Computed values

Calculations on interstitial H near the interface of Al2O3 on Si(001) (1.5 Å into the amorphous Al2O3 from interface 2, the lower (001) face of Si against Al2O3, bonded to 1 O at charge +1, bonded to 1 Si at charge -1, Fermi level at the VBM of Si, against H2 molecules) with HISS (remark: one site in one model; its depth differs with its charge; not checked against measurements) yield a formation energy for a defect charge of -1 of 1.41 eV.
Calculations on Mn at the Σ5 (210)[001] symmetric tilt grain boundary in bcc Mo (substituting for Mo, 1.13 solute atoms per nm²) with LDA + Landauer transport (remark: the same calculation in r2SCAN missed its lab check on pure metals' clean boundaries; what a magnetic solute adds depends strongly on the functional; the functionals differ on the solute's moment; may not be converged; its magnetic state is unsure) yield a spin-up channel area-specific resistance of 1.73 fΩ m² and a spin-down RA product of 1.73 fΩ m².